Computed values

compound, symmetry, case, method, remark, surface energy per unit area [J/m^2]
monoclinic Ba2Al(010) surface, "C2/m, monoclinic", 6.8 Å film, PET-MAD-S 1.6 (machine-learned potential), -, 0.37
orthorhombic Rh2Sb(100) surface, "Pnma, orthorhombic", 5.7 Å film, rev-vdW-DF2, doubtful: it includes the strain energy of another functional's geometry, 0.47
tetragonal Ti3Fe2Al(101) surface, "P4/mmm, tetragonal", 8.3 Å film, DFT (PBEsol), -, 2.51
NbNi8, I4/mmm, "(100) surface, 3.7 Å film", DFT (PBEsol), -, 2.77
orthorhombic SrCuO2(100) surface, -, 5.4 Å film, r2SCAN meta-GGA, -, 1.18
tetragonal Fe3Co3Ni(110) surface, "I4mm, tetragonal", 6.9 Å film, DFT (PBEsol), -, 2.86
In2S2Se, C2/c, "(001) surface, 14.9 Å film", r2SCAN meta-GGA, -, 0.16
orthorhombic CaH2F4(010) surface, "Fddd, orthorhombic", 10.1 Å film, DFT (PBEsol), -, 0.39